When the reaction N(CH3)2* + N2H4* → HN(CH3)2* + NH2NH* on W(110) is calculated with rev-vdW-DF2 (remark: this method missed its lab check), the activation energy relative to the separately adsorbed reactants is 0.53 eV.
When an N dangling bond (backed by two Si) with S in place of the N (charge 0; 4.8 Å into the amorphous Si4O5N2 from the interface; nearest its centre are S at 0.0 Å, Si at 2.1 Å and Si at 2.1 Å) in a stack of Si(001)–Si4O5N2 interface is calculated with PBEsol on HSE06 geometries (remark: atoms' shifts narrowly missed their lab check; one small model of the interface), the initial-state contribution to the defect-induced Si 2p binding-energy shift ΔE_B of an individual atom 2.1 Å from the defect center (algebraically lower of 2 distinct shifts at that distance) is 0.19 eV, the defect-induced initial-state Si 2p binding-energy shift for one atom 2.1 Å from the defect center (higher-valued of 2 site types at that distance) is 0.26 eV, the change in initial-state N 1s binding energy caused by the defect at one atom 3.0 Å from its centre is -0.06 eV, the initial-state contribution to the defect-induced O 1s binding-energy shift ΔE_B of an individual atom 3.0 Å from the defect center (algebraically lower of 2 distinct shifts at that distance) is -0.02 eV, the defect-induced initial-state O 1s binding-energy shift for one atom 3.0 Å from the defect center (higher-valued of 2 site types at that distance) is 0.15 eV and the change in initial-state O 1s binding energy caused by the defect at one atom 3.1 Å from its centre is 0.17 eV.
When the reaction MoCl5 → MoCl4* + Cl* at a full inhibitor layer of trimethoxy(propyl)silane (bound by Si(nPr)(OMe)3 → SiC5H13O2* + CH3O*; 1.3 per nm²), less one molecule per cell, on bare TiSi2 (C54) (001) (1.57 nm² cell, gas at 10 Pa) is calculated with transition-state theory on optB88-vdW//r²SCAN+rVV10 (remark: not checked against measurements; from a constrained structure, not a true saddle; the slab has a lower form; with estimated vibrations), the k_B T² d ln k/dT for the reaction from the adsorbed state at 400 °C is 0.17 eV, the log10 of the forward rate constant from the adsorbed state (s⁻¹) at 400 °C is 12.0, the log10(k_rev/s⁻¹) at 400 °C is 9.1 and the log₁₀ of the forward reaction rate per surface site (s⁻¹) at 400 °C, back reaction ignored is 4.1.
When a C atom (in a molecule with no bond to the surface; bonded to H, 2 C and Zr; one of 5 alike) of intact adsorbed ZrCp(NMe2)3 on a-SiO2 (4.1 OH/nm²) (coverage 0.69 per nm²) is calculated with HSE06 ΔSCF on r²SCAN+rVV10 geometries (remark: its lab check passed, but had no case like this; one small patch, and a learned potential made the glass; the surface is metastable, as it has a lower form; at best metastable, as a reacted form is lower), the E_B(C 1s) (adsorbate-free surface E_vac = 0, calibrated to one experimental line) is 290.63 eV.
We ran GGA-PBEsol on antisite mixing between the sublattices of cubic RhSi [No. 198] (long-range order parameter 0.75, where 1 is ordered and 0 random) (remark: the lattice partly rebuilt itself on relaxing; not fully relaxed) and found that its typical spacing from one rhodium atom to the closest other rhodium atom is 2.78 Å, its typical nearest-neighbor distance from Rh to Si is 2.36 Å and its typical spacing from one silicon atom to the closest other silicon atom is 2.63 Å.
When the reaction [C4H9O3P]H* + Ru(EtCp)2 → [C4H9O3P]Ru(EtCp)* + EtCpH (Ru(EtCp)2 = bis(ethylcyclopentadienyl)ruthenium) at a full inhibitor layer of butylphosphonic acid (bound by BuPO3H2 + OH* → PC4H10O3* + H2O; 1.4 per nm²), less one molecule per cell, on amorphous WO3 with an OH density of 4.1 nm⁻², as a model of native W oxide (1.46 nm² cell, gas at 10 Pa) is calculated with transition-state theory on r²SCAN+rVV10 (remark: not checked against measurements; one patch of a glass that a learned potential made; with estimated vibrations), the log10(ν / s⁻¹) of the reaction out of the adsorbed state at 250 °C is 13.2 and the log10 of the forward rate constant from the adsorbed state (s⁻¹) at 250 °C is -9.4.
When tetragonal Pd2YSi2 [No. 139] ((110) top surface, current along [1-11], single crystal with fully diffuse surfaces) is calculated with r²SCAN + a Boltzmann size-effect model (remark: not checked against measurements; its bulk resistivity comes from a calculation that missed its lab check), the ρ(295 K) of a square wire, w = h = 5 nm is 28.5 μΩ cm, the ρ(295 K) of a square wire, w = h = 10 nm is 19.8 μΩ cm and the ρ(295 K) of a square wire, w = h = 20 nm is 15.6 μΩ cm.
We ran r²SCAN on a Zn atom (neighbours O at 1.92, 1.98, 1.98 and 2.02 Å; nearest metal Zn at 3.06 Å; 4.19 Å from the defect) at interstitial H (charge 0; as H on metal; nearest metals Zn at 1.7 Å, In at 2.1 Å, In at 2.4 Å, In at 3.0 Å and In at 3.3 Å) in amorphous indium zinc oxide with an atomic In:Zn ratio of 1:1 (remark: a learned potential made the glass; the structure isn't a minimum in HSE06; the isotropic part lacks core polarization; this form is never the stable one in HSE06) and found that its Fermi contact term a_iso for ⁶⁷Zn is -10.2 MHz, its principal ⁶⁷Zn hyperfine coupling constant of smallest magnitude is -7.8 MHz, its intermediate-magnitude principal value of the ⁶⁷Zn hyperfine tensor is -9.7 MHz and its largest-magnitude ⁶⁷Zn A-tensor principal component is -13.3 MHz.
We ran r²SCAN on r²SCAN+rVV10 geometries on one N2 molecule in amorphous-phase HfO2 (at one cell's lowest site, centred 1.96 Å from the nearest atom of the undisturbed glass, closest contact N to O 2.23 Å) (remark: not checked against measurements; a learned potential made the glass; for the intact gas, which may also react with the glass) and found that its incorporation energy E_inc (free-gas reference, negative means bound) is 2.04 eV.
We ran GGA-PBEsol on the [1-10]-axis Σ17 (334) STGB in Si (A4, diamond structure) (remark: not checked against measurements; may depend on the cell's size) and found that its W_sep is 2.31 J/m^2.
We ran HSE on a C atom occupying a N lattice site neighboring a N vacancy in wurtzite AlN [No. 186] (charge +1, spin 1/2, about Cs symmetry, nucleus: C with 4 Al at 1.85 to 1.99 Å, part of the defect, 4.44 Å from the atom with the most spin) and found that its ¹³C Fermi contact term a is 19.1 MHz, its anisotropic ¹³C HFC A_aniso (A∥ = A_iso + 2A_aniso) is 11.4 MHz, its site spin magnetisation (Voronoi-cell integration) is 0.116 electrons, its s-orbital spin population in the atom's PAW sphere is 0.005 electrons and its p-projected spin magnetization within the atom's PAW sphere is 0.065 electrons.
We ran r²SCAN+rVV10//rev-vdW-DF2 on SiI4 adsorbed on Si-terminated tetragonal MoSi2(112) (remark: the same calculation in rev-vdW-DF2 missed its lab check; an adsorbate has partly split; some starts fell apart, so it may be short-lived) and found that its energy of adsorption (negative = exothermic) is -1.98 eV and its energy of formation from HI(g), SiH4(g) and H2(g) is -4.74 eV.
When interstitial H in hexagonal La2O3 [P-3m1] (net spin 0 μB at charge +1 and 1 μB at charge 0) is calculated with DD-r²SCAN (remark: one charge is never the lowest (negative U); the host also self-traps holes; such values missed their lab check), the vertical emission energy for radiative capture of a hole by the defect in charge state 0 is 4.24 eV.
We ran HSE on cubic IrSrP [No. 198] (r2SCAN structure) and found that its ballistic conductance per unit area across the (001) plane is 0.184 ×10¹⁵ S/m², its ballistic conductance per unit area across the (110) plane is 0.194 ×10¹⁵ S/m² and its ballistic conductance per unit area across the (111) plane is 0.207 ×10¹⁵ S/m².
We ran r²SCAN on a C atom occupying an O lattice site neighboring a C atom occupying an O lattice site in bixbyite In2O3 (in its lowest form at each charge) (remark: not checked against measurements) and found that its lowest principal value of the force dipole tensor at defect charge q = +4, Fermi level at the top of the valence band (positive when it dilates the crystal) is 22.3 eV, its P_2 (principal elastic dipole components ordered P_1 ≤ P_2 ≤ P_3, positive = expansive), q = +4, E_F = E_VBM is 23.9 eV and its highest elastic dipole principal value for the defect with charge +4, Fermi level at the top of the valence band (expansion positive) is 26.5 eV.
We ran HSE06 on r²SCAN+rVV10 geometries on an unsupported (010) nanosheet comprising 8 cationic layers of m-ZrO2 (P21/c) (bare) (remark: not checked against measurements; the k-mesh can miss a band edge) and found that its mean IE of the two faces is 8.85 eV, its mean of the top- and bottom-surface EAs is 3.82 eV and its calculated band gap (counting any surface states) is 5.04 eV.
When the Au self-interstitial in monoclinic AlAu [No. 11] (cell with β = 92°) is calculated with PBEsol + defect scattering theory (remark: not checked against measurements), the orientationally averaged specific residual resistivity (dilute limit) is 10.2 μΩ cm per at.%.
We ran PBEsol ΔSCF on r²SCAN+rVV10 geometries on an Al atom (in C2H6Al; bonded to 2 C, and to Ge of the surface) of reacted AlMe3 (split into C2H6Al (on Ge) and CH3 (on Si)) on Si0.5Ge0.5(100)-(2×1):H with one H per dimer atom (coverage 0.82 per nm²) (remark: not checked against measurements; one random arrangement of the alloy; other products may be lower) and found that its core-level shift (CLS) of Al 2p3/2 relative to aluminum coordinated to 3 C in the free AlMe3 molecule is -1.74 eV.
We ran PBEsol on rescaled r²SCAN geometries on O in an interstitial position in tetragonal Al3Nb [No. 139] (under 1 bar each of H2O and H2, if no compound forms) (remark: not checked against measurements) and found that its log10 of the oxygen solubility (atoms per host atom) at 100 °C is -12.9, its log10 of the oxygen solubility (atoms per host atom) at 400 °C is -8.0 and its log10 of the oxygen solubility (atoms per host atom) at 800 °C is -5.6.
We ran r²SCAN on a Zn atom (bonded to 3 O; 2.93 Å from the defect) at an O vacancy holding two H (charge +2; as one H on metal and a hydroxyl; the missing O was bonded to 2 In and 1 Ga; nearest metals Ga at 1.8 Å, In at 2.4 Å, Zn at 2.9 Å, In at 3.0 Å and In at 3.7 Å) in amorphous InGaZnO4 cooled from the melt at 270 K/ps (remark: such values missed their lab check; a learned potential made the glass) and found that its nuclear quadrupole coupling constant C_Q of ⁶⁷Zn is 52.1 MHz and its EFG asymmetry parameter η is 0.44.
When TaN [P-6m2] (WC-type structure, under a constant hydrostatic pressure of 4 GPa, in tension along [2-1-10], other stresses relaxed, stress and strain counted from the hydrostatic state) is calculated with GGA-PBEsol, the σ_true at 1% tensile strain is 5.80 GPa, the σ_true at 2.5% tensile strain is 14.1 GPa, the σ_true at 5% tensile strain is 26.6 GPa, the σ_true at 7.5% tensile strain is 37.0 GPa, the σ_true at 10% tensile strain is 45.7 GPa and the σ_true at 12.5% tensile strain is 52.7 GPa.
When interstitial N paired with Mn substituting for Cu in cubic Cu [No. 225] (108-site supercell) is calculated with RPBE on rescaled r²SCAN geometries (remark: not checked against measurements), the E_bind for the most energetically favourable geometry found (positive if bound) is 0.664 eV.
When the formation of adsorbed cyclopentadiene and H* from cyclo[CH2CH2CHCHCH]* on Rh(111) is calculated with harmonic transition-state theory on rev-vdW-DF2 (remark: this method missed its lab check on barriers; the saddle is mainly another motion than the bond's breaking), the log10 of the forward rate constant in s⁻¹ at 200 °C is 9.2, the log10 of the forward rate constant in s⁻¹ at 300 °C is 9.8, the log10 of the forward rate constant in s⁻¹ at 400 °C is 10.2 and the log10 of the reverse rate constant in s⁻¹ at 300 °C, per site at unit coverages is 5.7.
When an isolated [110] wire in vacuum, 1.03 nm in diameter, of cubic Ag [No. 225] (14 atoms per repeat) is calculated with PBEsol on rescaled r²SCAN geometries, the electronic density of states at the Fermi energy, N(E_F) is 0.256 states/(eV atom).
We ran B2GP-PLYP-D3(BJ)//ωB97X-D3(BJ) on H⁺ fragment ion production via e⁻ + CHF2O → COF2 + H⁺ + 2e⁻ in the gas phase (parent molecule: difluoromethoxy radical) (remark: not checked against measurements) and found that its thermochemical reaction threshold ΔE(0 K) is 13.69 eV.
When the gas-phase reaction YCp2Br → YCp2 + Br is calculated with r²SCAN-D4//PBE0-D3(BJ) (remark: not checked against measurements), the bond dissociation enthalpy at 298 K is 473.4 kJ mol⁻¹.
We ran RPBE on r²SCAN+rVV10 geometries on a shorted capacitor of wurtzite Al0.67Sc0.33N (0001) between Si-ended NiSi2(111) electrodes (8 cation planes thick, ordered alloy with zigzag chains of the rarer cation, fluorite-type NiSi2 strained to fit the film, abrupt single-domain model, polarized from bottom to top, with one N moved from the film's outermost layer into the electrode at the top interface, one per 83 Å², neutral cell) (remark: not checked against measurements; includes the electrode's rearranging) and found that its energy with that N displaced into the electrode, relative to leaving it in place is 4.27 eV.
When the TS for inward diffusion of H at Ir(111) (the most weakly bound atom of an adsorbed layer of 15.5 H atoms/nm² (9 per cell), with the others left on the surface, between its most stable site up to 2.15 Å deep and that 2.15 to 4.3 Å deep) is calculated with rev-vdW-DF2, the perpendicular height of hydrogen measured from the outermost atoms of the clean surface is -2.17 Å, the shortest H–Ir distance is 1.70 Å, the distance from H to its nearest H neighbor in the adlayer is 3.55 Å and the Bader charge on H is -0.12 e.
Measurements on ScN (Fm-3m) find a formation enthalpy of -75 kcal/mol (298 K). When rock salt ScN [No. 225] is calculated with r²SCAN+rVV10//rev-vdW-DF2 (remark: not checked against measurements; counts from a magnetic state of an element, which rev-vdW-DF2 finds nonmagnetic), the E_f is -2.26 eV atom⁻¹.
We ran ωB97X-D3(BJ) on the gas-phase oxidative addition Rh(C2H4)(acac) + NH3 → RhH(C2H4)(acac)(NH2) (acac: acetylacetonate) and found that its S(TS) − S(separated reactants) at 298 K and 1 bar on the singlet spin surface is -156.0 J/(mol K) and its zero-point energy correction to the activation enthalpy from separated reactants (singlet pathway) is 0.1 kJ mol⁻¹.
When aqueous [Ti(H3SiO4)(OH)2(H2O)3]⁺ (distorted octahedral, singlet, ligand bound by 1 O, protonated at O ×3; ligand, in any protonation state: silicate) is calculated with B3LYP-D4/C-PCM with no outer waters, the O-H bond distance (most positive H) is 0.972 Å, the ZPVE is 387.4 kJ mol⁻¹ and the coordination number of titanium is 6.
When the gas-phase dissociative ionization e⁻ + Nb(O)Me3 → Nb(O)Me2 + CH3⁺ + 2 e⁻ is calculated with ωB97M-V//ωB97X-D3(BJ) (remark: not checked against measurements), the thermochemical reaction threshold ΔE(0 K) is 12.82 eV.